NaLiGa2Te4 (I-4) | r²SCAN+rVV10 | ρ: 4.45 g/cm^3 | formation energy with respect to competing phases: 31 meV atom⁻¹ | E_coh: 3.04 eV per atom
Sr3IrN3 (P63/m) | PBE | ρ: 6.00 g/cm^3 | formation energy with respect to competing phases: -60 meV atom⁻¹ | E_coh: 4.51 eV per atom | density of states at the Fermi level: 0.70 per eV per atom
half-Heusler RuTeZr | PBE | ρ: 8.43 g/cm^3 | E_coh: 5.82 eV per atom
MnNaP (P4/nmm, No. 129) | PBE | ρ: 3.34 g/cm^3 | formation energy with respect to competing phases: -19 meV atom⁻¹ | E_coh: 3.31 eV per atom [measured: density 3.13 g/cm³ (Cu2Sb type, measured density)]
TlAuI2 (I-42m) | r²SCAN+rVV10 | ρ: 7.49 g/cm^3 | E_coh: 2.63 eV per atom
Bi2La2Pb2Pt3 (I-4m2, No. 119) | r²SCAN+rVV10 | ρ: 11.65 g/cm^3 | E_coh: 5.01 eV per atom | density of states at the Fermi level: 0.42 per eV per atom
TiMn3Co4 (Im-3m) | r2SCAN | ρ: 7.77 g/cm^3 | E_coh: 4.44 eV per atom | density of states at the Fermi level: 0.48 per eV per atom
spinel Co2O4Ti (Fd-3m, No. 227) | r²SCAN+rVV10 | ρ: 5.18 g/cm^3 | formation energy with respect to competing phases: 68 meV atom⁻¹ | E_coh: 5.84 eV per atom [measured: density 5.1 g/cm³]
S3Sb2 (P2_1/m, No. 11) | r²SCAN+rVV10 | ρ: 4.10 g/cm^3 | formation energy with respect to competing phases: 48 meV atom⁻¹ | E_coh: 3.24 eV per atom [measured: S3Sb2 (Pnma): cohesive energy 3.12 eV per atom (heats of formation); S3Sb2 (black, Pnma): density 4.64 g/cm³ (298 K)]
BiO6RuTi (P312, No. 149) | r2SCAN | ρ: 6.63 g/cm^3 | formation energy with respect to competing phases: -3 meV atom⁻¹ | E_coh: 5.27 eV per atom
Ca2Na (R-3m, No. 166) | PBE+D3 | ρ: 1.47 g/cm^3 | density of states at the Fermi level: 0.84 per eV per atom
Na2FeO4 (Cmcm) | r2SCAN | ρ: 2.94 g/cm^3 | E_coh: 4.07 eV per atom
CuF4Mn (P-1, No. 2) | r²SCAN+rVV10 | ρ: 4.49 g/cm^3 | formation energy with respect to competing phases: 2 meV atom⁻¹ | E_coh: 4.24 eV per atom
Co7Pt (P4/mmm, No. 123) | r2SCAN | ρ: 10.95 g/cm^3 | formation energy with respect to competing phases: 32 meV atom⁻¹ | E_coh: 4.88 eV per atom | density of states at the Fermi level: 0.63 per eV per atom
CNiO3 (R-3c, No. 167) | r2SCAN | ρ: 4.42 g/cm^3 | formation energy with respect to competing phases: -123 meV atom⁻¹ | E_coh: 5.57 eV per atom [measured: density 4.4 g/cm³]
OsPa (Pm-3m, No. 221) | r2SCAN | ρ: 17.30 g/cm^3 | formation energy with respect to competing phases: 338 meV atom⁻¹ | E_coh: 7.40 eV per atom | density of states at the Fermi level: 1.48 per eV per atom